We ran DFT (PBEsol) on Hf2GaSi2 (Immm, no. 71) and found that its electronic DOS in a window of about ±0.2 eV centered on the Fermi energy is 0.414 states/eV per atom.
We ran HSE06 hybrid DFT on InSn3 (I-42d, no. 122) (remark: doubtful: the k-mesh, or the interpolation on it, may be too coarse) and found that its electronic DOS in a window of about ±0.2 eV centered on the Fermi energy is 0.418 states/eV per atom.
We ran rMS-RPBEl on Au6InSn2 (C2/m, no. 12) and found that its electronic DOS in a window of about ±0.2 eV centered on the Fermi energy is 0.355 states/eV per atom.
We ran r2SCAN meta-GGA on Hf2SnS5Te (P3m1, no. 156) (under biaxial strain of +3% in the (0001) plane) (remark: doubtful: the average over energy may be far from the value at the Fermi level itself, and can even change the other way) and found that its electronic DOS in a window of about ±0.2 eV centered on the Fermi energy is 0.068 states/eV per atom.
We ran optB86b-vdW on Sc2ZrPd (P4/mmm, no. 123) (under biaxial strain of -0.5% in the (001) plane) (remark: doubtful: the average over energy may be far from the value at the Fermi level itself, and can even change the other way) and found that its electronic DOS in a window of about ±0.2 eV centered on the Fermi energy is 1.163 states/eV per atom.
We ran HSE06 hybrid DFT on Ag4Bi (C2/m, no. 12) and found that its electronic DOS in a window of about ±0.2 eV centered on the Fermi energy is 0.229 states/eV per atom, its Voigt–Reuss–Hill shear modulus is 15.00 GPa, its VRH Young's modulus is 42.14 GPa, its polycrystalline Poisson's ratio ν (Hill average) is 0.405, its longitudinal acoustic velocity (polycrystalline average) is 2.979 km/s and its isotropic aggregate VS is 1.192 km/s.
When TiRh3 (Pm-3m) (+5.4% shear strain between [110] and [001]) is calculated with HLE17, the electronic DOS in a window of about ±0.2 eV centered on the Fermi energy is 0.999 states/eV per atom and the average band velocity magnitude at EF is 3.818 10⁵ m/s.
We ran r2SCAN meta-GGA on a two-dimensional structure of OsReO6 (isotropic in-plane strain of +1.6%) and found that its electronic DOS in a window of about ±0.2 eV centered on the Fermi energy is 0.283 states/eV per atom, its degree of spin polarisation around EF is 29.66 %, its largest on-site spin moment is 0.684 μ_B and its average in-plane stress (tensile positive) is 5.333 N/m.
When Mg3Pt2Al4 (C2/m) is calculated with BEEF-vdW, the electronic DOS in a window of about ±0.2 eV centered on the Fermi energy is 0.304 states/eV per atom.
When TaC (Cmcm, no. 63) is calculated with SCAN, the electronic DOS in a window of about ±0.2 eV centered on the Fermi energy is 0.257 states/eV per atom and the average band velocity magnitude at EF is 7.553 10⁵ m/s.
We ran r2SCAN+rVV10 on Mo2AlN (P6_3/mmc, no. 194) (under biaxial strain of +2% in the (11-20) plane) and found that its electronic DOS in a window of about ±0.2 eV centered on the Fermi energy is 0.570 states/eV per atom.
We ran HSE06 hybrid DFT on SrAu2Ga2 (Fddd, no. 70) and found that its electronic DOS in a window of about ±0.2 eV centered on the Fermi energy is 0.405 states/eV per atom.
We ran LDA (VWN) on Fe6SnSi (P4/mmm, no. 123) (non-spin-polarized) and found that its electronic DOS in a window of about ±0.2 eV centered on the Fermi energy is 1.962 states/eV per atom.
We ran TM on CrPd3 (I4/mmm) (at 2.5 GPa) and found that its electronic DOS in a window of about ±0.2 eV centered on the Fermi energy is 1.214 states/eV per atom, its degree of spin polarisation around EF is 50.85 % and its largest on-site spin moment is 2.958 μ_B.
We ran HSE06 hybrid DFT on Cu2Ag7 (P-31m, no. 162) (3 GPa) and found that its electronic DOS in a window of about ±0.2 eV centered on the Fermi energy is 0.205 states/eV per atom.
When Pd7In (I4/mmm, no. 139) is calculated with OFR2, the electronic DOS in a window of about ±0.2 eV centered on the Fermi energy is 1.246 states/eV per atom.
When AuAlOSe (P4/nmm, no. 129) is calculated with rev-vdW-DF2, the electronic DOS in a window of about ±0.2 eV centered on the Fermi energy is 0.228 states/eV per atom.
We ran optPBE-vdW on MnCu3Zn4 (P4/mmm) and found that its electronic DOS in a window of about ±0.2 eV centered on the Fermi energy is 0.346 states/eV per atom, its degree of spin polarisation around EF is -18.59 % and its largest on-site spin moment is 2.646 μ_B.
When Co2Pt3Ni2 (I4mm, no. 107) is calculated with BLYP, the electronic DOS in a window of about ±0.2 eV centered on the Fermi energy is 1.147 states/eV per atom, the degree of spin polarisation around EF is -58.13 % and the largest on-site spin moment is 1.839 μ_B.
We ran r2SCAN meta-GGA on V4IrNi3 (R-3m, no. 166) (1.5 GPa) (remark: doubtful) and found that its electronic DOS in a window of about ±0.2 eV centered on the Fermi energy is 0.826 states/eV per atom, its degree of spin polarisation around EF is -23.80 % and its largest on-site spin moment is 1.365 μ_B.
When Os4Pt5 (I4/mmm) is calculated with AM05, the electronic DOS in a window of about ±0.2 eV centered on the Fermi energy is 0.973 states/eV per atom.
When HfZr4Zn5 (P4/mmm, no. 123) (ε_[100] = +1.6%, uniaxial) is calculated with DFT (PBEsol), the electronic DOS in a window of about ±0.2 eV centered on the Fermi energy is 0.281 states/eV per atom, the energy relative to the unstrained structure is 1.008 meV/atom and the tension-positive uniaxial stress is 1.078 GPa.
We ran r2SCAN+SOC on CoRh (Pnma, no. 62) and found that its electronic DOS in a window of about ±0.2 eV centered on the Fermi energy is 0.768 states/eV per atom, its largest on-site spin moment is 2.094 μ_B and its highest atom-resolved orbital moment mL in absolute value is 0.097 μ_B.
When Zr5Te4 (I4/m, no. 87) (ε_[100] = +3%, uniaxial) is calculated with r2SCAN meta-GGA, the electronic DOS in a window of about ±0.2 eV centered on the Fermi energy is 0.611 states/eV per atom, the energy relative to the unstrained structure is 4.622 meV/atom and the tension-positive uniaxial stress is 1.887 GPa.